DFT results

formula	symmetry	method	result
Y2CoMnO6	P21/c	r2SCAN+U	calculated min. direct gap 2.11 eV
K$_2$SeF$_6$	P-3m1	r2SCAN	m$_h$* (ab plane) 3.6 m_e; m$_h$* (∥ c) 23 m_e